Calculated properties

[r2SCAN meta-GGA] BaYCuS3 (space group Cmcm), +3.38% shear strain between [001] and [010]: lowest optical phonon at the zone centre (negative if imaginary) = 64.32 cm⁻¹, mean electronic relative permittivity = 6.025, long-wavelength refractive index (mean over directions) = 2.455
[DFT (PBEsol)] I5In2Tl3 (space group C2/m, No. 12) (remark: without LO-TO splitting): highest zone-center phonon frequency = 77 cm⁻¹
[rVV10] AsBaIZn (space group R-3m, No. 166): elastic constant C44 = 9.76 GPa, Poisson's ratio (Hill average) = 0.287
[HISS] CdMg3S2Te2 (space group Pm, No. 6): calculated band gap = 2.22 eV
[LDA+U] Cu2FeI4 (space group I-42m, No. 121): net magnetic moment = 0.00 μB per atom
[PET-OMat-S (machine-learned potential)] GeSiTa2Zr2 (space group Imma, No. 74): formation energy = -0.66 eV per atom
[r2SCAN+SOC] AcBiRb2S4 (space group P2/m, No. 10): volume = 31.0 Å³ per atom
[r2SCAN meta-GGA] Ga4La4O4S5Se3 (space group Pm, No. 6): volume = 19.3 Å³ per atom